DFT results

- diamond cubic silicon (Fd-3m), As-Sb pair (As_Si–Sb_Si), charge 0, atom: As with 3 Si at 2.35 to 2.36 Å, part of the defect: PBEsol ΔSCF on r2SCAN geometries (remark: such values missed their lab check; one k-point can split like atoms by about 0.3 eV) As 3d binding energy minus that of arsenic substituting for silicon in charge state +1 -1.23 eV